Oxygen-site sulfur in Rb2PdO2 (space group Immm) (1 in 14) was studied in SevenNet-0+D3(BJ) (machine-learned potential), where its substitution energy equals 1.17 eV.
Carbon-site boron in barium cyanamide (space group R-3c) (1 in 12) was studied in AM05 (remark: doubtful: it includes the strain energy of another functional's geometry), where its substitution energy equals 1.17 eV.